Computed values

* TcIr [P-6m2]: r2SCAN reflectance (450 nm) 68 %, reflectance (550 nm) 70 %, reflectance (633 nm) 67 %, reflectance (650 nm) 66 %